Computed values

Compound & Case & Theory & Remark & Dopant scattering strength for holes 0.32 eV from the band edge at scattering vector 0.82 Å⁻¹, as rms matrix element times cell volume [eV Å³] \\
\hline
Si (Fd-3m) with Be on 3.12% of the Si sites (1.5×10²¹ cm⁻³) & periodic array of neutral dopants, at the undoped r2SCAN lattice, no spin-orbit coupling & TASK on r2SCAN geometries & not checked against measurements & 140 \\